Calculated properties

formula	case	theory	remark	shortest bond from adsorbate Sn to surface O [Å]	shortest hydrogen bond (O-H···O, from the surface's H to the acceptor) [Å]	largest change in Sn-N bond length on adsorption [Å]	largest change in Sn-O bond length on adsorption [Å]	largest change in C-O bond length on adsorption [Å]
bis(1-dimethylamino-2-methyl-2-propoxo)tin adsorbed on hydroxylated α-Al2O3(0001), with 15.3 bridging OH per nm²	molecularly adsorbed at 0.73 per nm²	r2SCAN+rVV10	partly dissociated, with a bond stretched by over 18%	2.29	1.75	2.156	0.049	0.020